DFT results

The band of the antisymmetric Al-N stretch of NH bonded to three Al (mixed with the skeletal bend at NH bonded to three Al; one mode per cell) at the reacting site after the step N-H* + HfCl4 → N-HfCl3* + HCl on AlN(10-10), with one NH2 on each top Al and one H on each top N (0.9 nm² cell) was studied in PBEsol (remark: not checked against measurements; the product may have lower forms; less sure, as it couples to atoms that were held), where its infrared band strength per cell for out-of-plane polarisation equals 0.2 km/mol. Within optB88-vdW//r2SCAN+rVV10, a full inhibitor layer of CF3C2H4SH (bound by CF3C2H4SH → C3H4SF3* + ½ H2) on pristine Mo(110) (1.54 nm² cell, 5.9 molecules per nm²) (remark: r2SCAN+rVV10 missed its lab check on layers' densities and losses; its electronic state is in doubt) is found to have a mean per-molecule reaction energy (ΔE) of -2.43 eV and a reaction energy for re-adsorption of the most weakly bound molecule of -2.09 eV. One NH3 molecule in low-density non-crystalline SiO2 (at one cell's lowest site, centred 2.4 Å from the nearest atom of the undisturbed glass, closest contact N to Si 2.03 Å, at rest) was studied in r2SCAN+rVV10 (remark: the glass is a bond-switching model), where its maximum guest harmonic frequency in the frozen-host approximation equals 3540 cm⁻¹, its 2nd highest harmonic frequency of the guest (host atoms fixed) equals 3520 cm⁻¹, its rigid-host harmonic frequency ω of guest mode 3 (in descending order of frequency) equals 3420 cm⁻¹, its 4th highest harmonic normal-mode frequency of the gas species with the glass network fixed equals 1640 cm⁻¹, its 5th highest harmonic normal-mode frequency of the gas species with the glass network fixed equals 1630 cm⁻¹ and its 6th highest harmonic normal-mode frequency of the gas species with the glass network fixed equals 1310 cm⁻¹. The recoil ejection of O from the surface of bare α-MoO3(010) (kick along the outward normal to the O atom, which has 1 O-Mo bond to the surface and is outermost, 1.29 nm² cell at 0 K, one trajectory after a recoil of 7.439 eV) was studied in r2SCAN molecular dynamics, where its ΔPE at 6.2 fs equals 3.05 eV, its ΔPE at 14.95 fs equals 5.25 eV, its ΔPE at 28.15 fs equals 6.31 eV and its ΔPE at 45.93 fs equals 6.61 eV. P migration by the vacancy mechanism in BN (F-43m) (path: the lowest for long-range travel, on N's site, paired with a vacancy of N, charge +1) was studied in PBEsol (remark: not checked against measurements), where its migration energy equals 6.91 eV, its volume of migration, defined as +∂E_m/∂p equals 3.5 Å^3, its lowest slope of migration energy vs. tensile biaxial strain in the (001) plane among hop orientations equals -360 meV/%, its biaxial strain sensitivity of the activation energy for migration, (001) plane, tension positive, signed maximum over orientations equals 236 meV/%, its (∂E_m/∂ε)_min over orientations, uniaxial stress along [110], tension positive equals -242 meV/% and its max. dE_m/dε over orientations (uniaxial stress ∥ [110], tensile ε > 0) equals 150 meV/%. the loss of F⁻ from SiF2(SH) on gas-phase electron attachment to leave neutral SiF(SH) was studied in r2SCAN-D4//ωB97X-D3(BJ) (remark: not checked against measurements), where its 0 K thermochemical limit for the reaction equals 1.58 eV. A phosphorus interstitial in indium phosphide (InP) (charge +1) was studied in r2SCAN, where its ⟨q_Bader⟩ over 2 In atoms at 4.0 Å from the defect centre equals 0.81 e, its ⟨q_Bader⟩ over 2 In atoms at 4.2 Å from the defect centre equals 0.84 e, its ⟨q_Bader⟩ over 2 In atoms at 4.4 Å from the defect centre equals 0.81 e, its Bader atomic charge at a single In site (distance to defect centre: 4.5 Å) equals 0.83 e, its ⟨q_Bader⟩ over 2 In atoms at 4.6 Å from the defect centre equals 0.82 e and its ⟨q_Bader⟩ over 2 P atoms at 4.6 Å from the defect centre equals -0.81 e. The reaction O-SnBr3* + H2O → O-SnBr2(OH)* + HBr (co-reactant's ligand exchange; following O-H* + SnBr4 → O-SnBr3* + HBr; the grafted Sn is bonded to two O of the surface) on a-InGaZnO4 with 6.9 OH/nm² (1.16 nm² cell) was studied in transition-state theory on ωB97M-V//r2SCAN+rVV10 (remark: r2SCAN+rVV10 missed its lab check on barriers; a lower path may exist; one patch of a glass that a learned potential made; the barrier may be largely the molecule's release from another site; the products lie above the transition state; the saddle may be that of another motion), where its log10 of the rate in s⁻¹ per unoccupied site for gas-phase reactant at 1 Torr crossing the barrier at 200 °C equals -3.5, its log10 of the rate in s⁻¹ per unoccupied site for gas-phase reactant at 1 Torr crossing the barrier at 300 °C equals -2.3, its log10 of the rate in s⁻¹ per unoccupied site for gas-phase reactant at 1 Torr crossing the barrier at 400 °C equals -1.5, its log₁₀ of the first-order rate constant for reaction from the adsorbed state, in s⁻¹, at 100 °C equals -6.7, its log₁₀ of the first-order rate constant for reaction from the adsorbed state, in s⁻¹, at 200 °C equals -2.3 and its log₁₀ of the first-order rate constant for reaction from the adsorbed state, in s⁻¹, at 300 °C equals 0.6. carbon (C) (Fd-3m, No. 227) (in uniaxial strain normal to (100), lateral lattice held) was studied in r2SCAN, where its E_strain at tensile strain ε = 18% equals 538.2 meV/atom, its E_strain at tensile strain ε = 21% equals 712.5 meV/atom, its E_strain at tensile strain ε = 24% equals 904.8 meV/atom, its E_strain at tensile strain ε = 27% equals 1113.1 meV/atom and its E_strain at tensile strain ε = 30% equals 1335.1 meV/atom. Pd3In (Pm-3m, No. 221) (r2SCAN structure) was studied in r2SCAN + spin-orbit coupling, where its average carrier speed at the Fermi level equals 5.61 ×10⁵ m/s. the gas-phase reaction Ti(NEtMe)4 + NH3 → Ti(NH2)(NEtMe)3 + HNEtMe was studied in ωB97M-V//PBE0-D3(BJ) (remark: not checked against measurements), where its enthalpy of reaction at 298 K equals 7.7 kJ/mol, its ΔG_r at 298 K and 1 bar equals -4 kJ/mol, its ΔG_r at 500 K and 1 bar equals -14 kJ/mol and its ΔG_r at 700 K and 1 bar equals -25 kJ/mol. Within harmonic transition-state theory on r2SCAN+rVV10//rev-vdW-DF2, the reaction Ti(N(CH3)2)2Cl* → Ti(N(CH3)2)2* + Cl* on N/Ti-terminated TiN(100) (remark: the same calculation in rev-vdW-DF2 missed its lab check on barriers) is found to have a log10 of the forward rate constant in s⁻¹ at 200 °C of 2.5, a log10 of the forward rate constant in s⁻¹ at 300 °C of 4.3, a log10 of the forward rate constant in s⁻¹ at 400 °C of 5.6 and a log10 of the reverse rate coefficient in s⁻¹ per surface site at 300 °C, for unit coverages of the reacting species of 9.1. Within TASK, an O dangling bond (backed by one Hf) near the interface of amorphous HfO2 on monolayer WS2 (2.0 Å into the amorphous HfO2 from interface 1) (remark: one site in one model; shallow levels aren't counted) is found to have a most stable charge state for E_F at the valence band maximum of monolayer WS2 of 0.00 e and a stable defect charge at E_C − E_F = 0 in 1L WS2 of -1 e. Within r2SCAN, an O atom (bonded to 1 In and 2 Zn; 3.14 Å from the defect) at an O vacancy (charge 0; the missing O was bonded to 1 In and 3 Zn; nearest metals In at 1.7 Å, Zn at 1.7 Å, Zn at 1.7 Å, Zn at 2.6 Å and Zn at 3.3 Å) in amorphous indium zinc oxide with an atomic In:Zn ratio of 1:1 (remark: not checked against measurements; a learned potential made the glass; with the core hole its sign may differ) is found to have a ΔE_B(O 1s, initial state) with respect to the pristine-film O average of -0.28 eV and an O 1s binding energy shift without final-state effects, relative to the same atom in the absence of the defect of -0.11 eV. outdiffusion of atomic fluorine at the aluminum/cobalt-terminated CoAl(110) surface (1.5 F atoms/nm², from its most stable site up to 2.15 Å deep to that on the surface) was studied in r2SCAN+rVV10 on rescaled rev-vdW-DF2 geometries (remark: not checked against measurements; the slab may have a lower magnetic state), where its overall energy barrier without zero-point correction equals 0.09 eV. Within r2SCAN, a Zn atom (bonded to 4 O; 3.52 Å from the defect) at an O vacancy holding one H (charge +1; as H on metal; the missing O was bonded to 2 In and 1 Zn; nearest metals Zn at 1.8 Å, In at 2.0 Å, In at 2.3 Å, In at 3.3 Å and Zn at 3.5 Å) in amorphous mixed oxide of indium, gallium and zinc in the atomic proportions 2:1:3 (remark: not checked against measurements; a learned potential made the glass; without the cell's charged background, about 0.2 eV higher per unit of positive charge; with the core hole its sign may differ) is found to have a ΔE_B(Zn 1s, initial state) with respect to the pristine-film Zn average of 0.37 eV and a Zn 1s binding energy shift without final-state effects, relative to the same atom in the absence of the defect of 0.11 eV. Within ωB97X-D3(BJ), gaseous IrHF (name: fluorohydridoiridium) (remark: a ground state's spin is unsure) is found to have a net Hirshfeld charge on the Ir atom of 0.29 e, a net Hirshfeld charge on the H atom of -0.03 e, a net Hirshfeld charge on the F atom of -0.26 e, a Hirshfeld ρ_s(Ir) of 1.00, a Hirshfeld ρ_s(H) of 0.00 and a Hirshfeld ρ_s(F) of 0.00. Within r2SCAN+rVV10, the reaction AsHC(CH3)3* → AsH* + H* + CH2C(CH3)2(g) (β-hydride elimination; the group's β H atom goes to a surface Ge atom that is three or more bonds from its site) at the two atoms of one dimer (Ge-AsHC(CH3)3 and Ge-H) on otherwise clean Si(001)-2×1, with its top layer of Ge (2.36 nm² cell) (remark: not checked against measurements) is found to have a reaction energy to the separated products of 0.91 eV. the gas-phase dissociative ionization e⁻ + NEt → CH3CHN⁺ (rearranged) + H + 2 e⁻ (parent molecule: ethylnitrene) was studied in B2GP-PLYP-D3(BJ)//ωB97X-D3(BJ) (remark: not checked against measurements), where its 0 K thermochemical limit for the reaction equals 7.62 eV. Within ωB97M-V/SMD//B3LYP-D4 with no outer waters, the [In(C4H5O6)(H2O)5]²⁺ complex in water (octahedral, singlet, ligand bound by 1 carboxyl O, protonated at alcohol O ×2 and carboxyl O; ligand, in any protonation state: L-tartrate) is found to have a highest occupied orbital eigenvalue ε_H of -10.346 eV, an energy of the lowest unoccupied molecular orbital (which may be diffuse) of -0.021 eV, a gas-to-solution transfer energy (continuum solvent model) of -983.0 kJ/mol and a magnitude of the dipole moment with the center of mass as origin of 21.06 D. Within HSE06, Be on Si's site in diamond cubic Si (Fd-3m) (charge -1, spin 1/2, about C3v symmetry, nucleus: Be with 4 Si at 2.20 to 2.37 Å, part of the defect, 2.37 Å from the atom with the most spin) (remark: probably depends on the cell's size) is found to have an atomic p spin population ρ_p (PAW sphere) of 0.045 electrons. EtNH2 adsorbed on bare anatase TiO2(101) (coverage 0.86 per nm², intact) was studied in r2SCAN+rVV10, where its adsorbate net charge from Bader analysis equals 0.12 e and its ΔE_vac on adsorption equals -0.80 eV. a zero-bias junction of w-AlN(0001) with Co-terminated CoAl(001) on both sides (8 cation planes thick, CsCl-type CoAl strained to fit the film, abrupt single-domain model) was studied in LDA on r2SCAN+rVV10 geometries (remark: not checked against measurements), where its normal component of the electric field within the film (negative if directed against the polarisation) equals -3.0 MV/cm. Within PBEsol, the Σ83 (735)[11-2] symmetric tilt grain boundary in CsCl-type RhAl (remark: not checked against measurements) is found to have a work of separation (W_sep) of 3.24 J/m². Titanium substituting for silicon in sinoite (disilicon dinitride oxide) (charge -1, spin 1/2, about C1 symmetry) was studied in r2SCAN on HSE06 geometries, where its sum of N atomic spin populations equals 0.07 electrons, its sum of O atomic spin populations equals 0.02 electrons, its sum of Si atomic spin populations equals 0.05 electrons and its sum of Ti atomic spin populations equals 0.86 electrons. a single Ru adatom on Cu(111) with a quarter monolayer of I was studied in PBEsol (remark: the same calculation in r2SCAN+rVV10 missed its lab check on metal adatoms; the adatom is metastable, as it's lower once it enters or rearranges the surface; functionals disagree on its spin; the added element's arrangement is assumed), where its energy of adsorption from the free atom (negative for stable adsorption) equals -5.161 eV. A zirconium interstitial in zirconium trialuminide (Al3Zr) (Pm-3m, No. 221) was studied in PBEsol + dilute-defect thermodynamics (remark: not checked against measurements), where its low-temperature effective formation energy at exact stoichiometry equals 3.70 eV. Within PBEsol with a finer k-mesh on r2SCAN+rVV10 geometries, the TiN/o-Hf0.5Zr0.5O2/TiN stack in short circuit ((001)-oriented Pca2_1 film, Ti-terminated (111) electrodes) (8 cation planes thick, ordered alloy, rock-salt TiN strained to fit the film, abrupt single-domain model, polarization counted from cubic fluorite, with 1/2 N added for each outermost cation at its top interface, at the top electrode) (remark: the same calculation in r2SCAN+rVV10 missed its lab check; a band edge is near the Fermi level in r2SCAN+rVV10, so carriers may spill into the film; includes any change in the interface's bonding) is found to have a Δφ_Bn on switching P from pointing toward the electrode to pointing away from it of 0.68 eV. An In atom (bonded to 5 O; 2.85 Å from the defect) at interstitial H (charge +1; as a hydroxyl; nearest metals Zn at 2.5 Å, In at 2.6 Å, In at 2.9 Å, In at 3.1 Å and Ga at 3.2 Å) in amorphous In-Ga-Zn oxide (In:Ga:Zn = 4:2:3) was studied in r2SCAN (remark: not checked against measurements; a learned potential made the glass; without the cell's charged background, about 0.2 eV higher per unit of positive charge; with the core hole its sign may differ), where its ΔE_B(In 1s, initial state) with respect to the pristine-film In average equals 0.35 eV and its In 1s binding energy shift without final-state effects, relative to the same atom in the absence of the defect equals 0.10 eV. The reaction O-H* + Zr(NMe2)4 → O-Zr(NMe2)3* + HNMe2 (Zr(NMe2)4 = tetrakis(dimethylamido)zirconium) at a full inhibitor layer of bis(dimethylamino)dimethylsilane (bound by SiMe2(NMe2)2 + H* → SiC4H12N* + C2H7N; 2.3 per nm²) on hydroxylated (-111) surface of monoclinic ZrO2, with 4.5 bridging OH groups per nm² (1.33 nm² cell) was studied in rev-vdW-DF2//r2SCAN+rVV10 (remark: not checked against measurements; from a constrained structure, not a true saddle; the reference layer relaxed to a lower form), where its E_TS − E(separated reactants) equals 4.80 eV, its energy barrier with respect to the adsorbed state equals 5.34 eV and its shift of the transition-state energy by the inhibitor, inhibited less uninhibited surface, each at its best site equals 6.81 eV. amorphous indium gallium oxide (In:Ga = 1:5 in atomic ratio) with interstitial hydrogen (180-atom sample no. 5) was studied in DD-PBE0 + transition-state theory with r2SCAN prefactors (remark: a learned potential made the glass; the activation energy is too high, to judge by measurements), where its log₁₀ D_eff (cm² s⁻¹) at 100 °C, accounting for trapping in charge state -1, with the Fermi level at the conduction-band minimum equals -20.7, its log₁₀ D_eff (cm² s⁻¹) at 200 °C, accounting for trapping in charge state -1, with the Fermi level at the conduction-band minimum equals -16.6, its log₁₀ D_eff (cm² s⁻¹) at 300 °C, accounting for trapping in charge state -1, with the Fermi level at the conduction-band minimum equals -13.8 and its log₁₀ D_eff (cm² s⁻¹) at 400 °C, accounting for trapping in charge state -1, with the Fermi level at the conduction-band minimum equals -11.9. the [1-210](30-34) symmetric tilt GB (tilt axis, then GB plane) in hcp Os was studied in PBEsol + spin-orbit coupling + Landauer transport (remark: the same calculation in r2SCAN missed its lab check), where its specific resistance equals 0.684 fΩ m², its mean electron reflectivity equals 47.8 % and its Landauer–Büttiker conductance per unit area equals 0.6980 ×10¹⁵ S/m².